compound; symmetry; system; method; result; experiment
TiHfSiO6; P21212, #18; -; r2SCAN meta-GGA; "crystallographic density Dx 6.40 g/cm^3; decomposition energy (negative if stable) 102 meV per atom; cohesive energy 6.95 eV per atom"; -
InN; F-43m; -; r2SCAN meta-GGA; formation energy per atom -0.09 eV per atom; InN (wurtzite, P63mc): formation enthalpy = -17.6 kJ/mol (298 K)
K2Ag3AuTe3 (potassium silver gold telluride); C2/m, #12; -; r2SCAN+rVV10; net magnetization 0.00 Bohr magnetons per atom; -
TaFeSi (tantalum iron silicide); Pnma, #62; -; DFT (PBEsol); volume 13.0 Å³ per atom; -
AgMn2AlTe4 (silver manganese aluminum telluride); P-4m2, #115; -; the RPA on the spins' coupling (on r2SCAN+U's orbitals); RPA ferromagnetic stabilization energy -275 meV per magnetic atom; -
RbBaNbO4; P4/nmm; -; r2SCAN meta-GGA; "crystallographic density Dx 5.50 g/cm^3; decomposition energy (negative if stable) 25 meV per atom; cohesive energy 5.78 eV per atom"; -
Hg2AuIrRh2Y2; Pmmm, #47; -; r2SCAN+rVV10; "modulus of elasticity in shear 51.2 GPa; Young's modulus (Y) 137 GPa"; -
delafossite CoCuO2; -; -; HSE06 hybrid DFT; net magnetization 0.00 Bohr magnetons per atom; -
cadmium orthosilicate; I4/mmm, #139; -; r2SCAN meta-GGA; "crystallographic density Dx 7.21 g/cm^3; decomposition energy (negative if stable) 255 meV per atom; cohesive energy 4.41 eV per atom"; -
Sc2WN4; Fd-3m; -; HSE06 hybrid DFT; "calculated minimum direct band gap 2.00 eV; calculated band gap including spin-orbit coupling 1.92 eV"; -
Sr2CoN (strontium cobalt nitride); I4/mcm, #140; -; DFT (PBEsol); "crystallographic density Dx 4.34 g/cm^3; decomposition energy (negative if stable) -18 meV per atom; DOS(EF) 0.66 per eV per atom"; -
CuAu2TiSe4 (copper gold titanium selenide); P21/m, #11; -; r2SCAN+rVV10; formation energy per atom -0.44 eV per atom; -
Zn2OSe; P21, #4; -; r2SCAN+rVV10; volume 17.0 Å³ per atom; -
Cr-Co-Ga compound Cr4Co7Ga3; R-3m, #166; -; r2SCAN meta-GGA; "crystallographic density Dx 8.63 g/cm^3; decomposition energy (negative if stable) 61 meV per atom; cohesive energy 3.99 eV per atom; DOS(EF) 0.61 per eV per atom"; -
Te2S3; P3221, #154; -; r2SCAN+rVV10; volume 28.0 Å³ per atom; -
Ca-Mg-Pd compound CaMg2Pd; Cmcm, #63; -; derived from r2SCAN and from the RPA on formation and cohesion (on r2SCAN's orbitals); absolute difference between the RPA and DFT formation energies 0.02 eV per atom; -
NaCoAs; P4/nmm; -; r2SCAN meta-GGA; volume 17.4 Å³ per atom; -
Ga2HfO3; P21/c; -; r2SCAN meta-GGA; "crystallographic density Dx 7.19 g/cm^3; decomposition energy (negative if stable) 59 meV per atom; cohesive energy 5.86 eV per atom; DOS(EF) 0.05 per eV per atom"; -
Cr-Al compound Cr4Al; R-3m, #166; -; r2SCAN meta-GGA; "crystallographic density Dx 5.91 g/cm^3; decomposition energy (negative if stable) -21 meV per atom; cohesive energy 3.62 eV per atom"; -
Ag2ScCl7 (silver scandium chloride); P-1, #2; -; r2SCAN+rVV10; "crystallographic density Dx 3.38 g/cm^3; decomposition energy (negative if stable) 16 meV per atom; cohesive energy 3.31 eV per atom"; -
Li5BiO (lithium bismuth oxide); P21, #4; -; r2SCAN meta-GGA; "crystallographic density Dx 3.98 g/cm^3; decomposition energy (negative if stable) 16 meV per atom; cohesive energy 3.05 eV per atom"; -
GdBrCl; P63mc, #186; (10-10) surface; r2SCAN+rVV10; surface energy σ 0.61 J/m^2; -
tetragonal spinel copper chromite; -; element: Cu; PBEsol+U+V; "mean linear-response U 8.90 eV; mean linear-response V (metal–ligand) 1.15 eV; d character of the VBM (PBEsol+U+V) 26 %"; -
Ga6Fe8Mn2Cd5S28; P1, #1; -; r2SCAN meta-GGA; formation energy per atom -0.72 eV per atom; -
Nb2Sc2Fe2Ba3As2N6S; I4/mmm, #139; -; r2SCAN meta-GGA; volume 17.7 Å³ per atom; -
CsFeSiO4; Pmc21; -; r2SCAN meta-GGA; formation energy per atom -2.36 eV per atom; -
SrTa3O4; C2/m; -; r2SCAN meta-GGA; "crystallographic density Dx 9.95 g/cm^3; decomposition energy (negative if stable) 66 meV per atom; cohesive energy 7.14 eV per atom; DOS(EF) 0.30 per eV per atom"; -
Al4GeO8; P-4m2, #115; -; HSE06 hybrid DFT; volume 9.2 Å³ per atom; -
NbCO4; P21/c; -; r2SCAN+rVV10; calculated energy gap 3.02 eV; -
alumina; P4/m, #83; -; r2SCAN meta-GGA; "modulus of elasticity in shear 66 GPa; Young's modulus (Y) 171 GPa"; "Al2O3 (corundum, R-3c): shear modulus = 163.2 GPa (298 K, isotropic average); Al2O3 (phase not stated): Young's modulus = 400 GPa (bulk value)"
Ca3IrO5 (calcium iridium oxide); C2/c, #15; -; r2SCAN meta-GGA; formation energy per atom -2.40 eV per atom; -
vacancy-ordered double perovskite cesium hexabromostannate; -; -; G0W0 with the Bethe-Salpeter equation (from r2SCAN); "calculated optical gap E_opt from G_0W_0 plus the Bethe-Salpeter equation 2.97 eV; lowest zero-momentum exciton energy EX (G0W0/BSE) 2.98 eV; calculated binding energy of the exciton associated with the optical gap 0.62 eV"; -